Computed values

* Pt2Pd7 intermetallic in P-62m, #189, (10-10)-oriented surface, 19.7 Å slab: r2SCAN+SOC N(E) within ~0.2 eV of EF 1.788 states/eV per atom
* MgCu2 in P63/mmc, (10-10) surface, 4.3 Å film: r2SCAN (remark: doubtful) N(E) within ~0.2 eV of EF 0.381 states/eV per atom
* Ni2AgSi (nickel silver silicide) in P4/mmm, #123: SCAN+rVV10 N(E) within ~0.2 eV of EF 0.363 states/eV per atom, average Fermi velocity 5.837 10⁵ m/s
* Ti5TaCo4 in P4/mmm, (110) surface, 8.3 Å film: r2SCAN (remark: doubtful) N(E) within ~0.2 eV of EF 0.663 states/eV per atom, spin polarization around the Fermi energy 16.11 %, largest on-site spin moment 1.357 μB
* AlC2STi4 in P-6m2, #187, (11-20)-oriented surface, 7.8 Å slab: PBEsol N(E) within ~0.2 eV of EF 0.574 states/eV per atom
* FePd2Ni5 in I4/mmm: HSE06 N(E) within ~0.2 eV of EF 0.245 states/eV per atom, spin polarization around the Fermi energy -16.06 %, largest on-site spin moment 3.486 μB
* Sr3MgIn2 intermetallic, thin (110)-oriented layer, ~9 Å thick, outermost In replaced by Al: HSE06 (remark: doubtful) N(E) within ~0.2 eV of EF 0.720 states/eV per atom
* Cu3Au-type Cu3Pt: LDA (remark: doubtful) N(E) within ~0.2 eV of EF 0.488 states/eV per atom
* ScHfAu4 intermetallic in C2/m, #12, (010)-oriented surface, 5.3 Å slab: HSE06 N(E) within ~0.2 eV of EF 0.563 states/eV per atom
* Y2ZrIr3 intermetallic in P6_3/mmc, #194, (10-10)-oriented surface, 14.6 Å slab: HSEsol N(E) within ~0.2 eV of EF 0.448 states/eV per atom
* V4ZnGeC2 in P-6m2, (11-20) surface, 7.3 Å film: r2SCAN N(E) within ~0.2 eV of EF 0.762 states/eV per atom
* TaMoN2 (tantalum molybdenum nitride) in P-6m2, #187, (11-20)-oriented surface, 7.2 Å slab: BEEF-vdW N(E) within ~0.2 eV of EF 0.563 states/eV per atom